Simulation summary

r2SCAN meta-GGA run on ThOsAl2P (space group No. 107) finished: bulk modulus = 109 GPa
DFT (PBEsol) run on CsNaCo4As4 (space group P4/mmm) finished: E_form = -0.39 eV atom⁻¹
r2SCAN meta-GGA run on orthorhombic MnNiGe (space group No. 62) finished: largest atomic magnetic moment = 3.53 μB, μ0M = 0.98 T, absolute DOS spin polarization at EF = 3 %, energy change from FM to the most stable non-FM ordering = 38.4 meV per magnetic atom
r2SCAN meta-GGA run on Ti2Co4TlIn (space group R-3m) finished: magnetic moment = 0.00 μ_B/atom
r2SCAN+U run on Sr2FeO3I (space group Cm) finished: E_form = -2.37 eV atom⁻¹
optB86b-vdW run on RaGa2Cl8 (space group No. 89) finished: magnetic moment = 0.00 μ_B/atom
HSEsol run on Al4BAs5 (space group I-4) finished: calculated E_gap = 1.78 eV
r2SCAN meta-GGA run on MgVO3 (space group No. 148) finished: largest atomic magnetic moment = 0.72 μB, μ0M = 0.00 T
r2SCAN+U run on CdMnCl4 (space group No. 43) finished: largest atomic magnetic moment = 4.50 μB, μ0M = 0.00 T, energy change from FM to the most stable non-FM ordering = -13 meV per magnetic atom
r2SCAN meta-GGA run on GdPdAuIn (space group No. 129) finished: bulk modulus = 102 GPa
r2SCAN+rVV10 with independent particles and G0W0's gap, where absorption reaches 1 per μm run on AgInP2Se6 (space group No. 163), gap: G0W0, wavelength: 475, thickness: 500 (remark: by direct transitions alone, 0.61 eV above the indirect gap) finished: photon energy at α = 1 × 10⁴ cm⁻¹ = 2.17 eV
DFT (PBE) run on Ba(OH)Cl·2H2O (space group P4/nmm) finished: mass density = 2.85 g/cc, E_compound − E_competing phases = -9 meV per atom, energy of cohesion = 3.89 eV atom⁻¹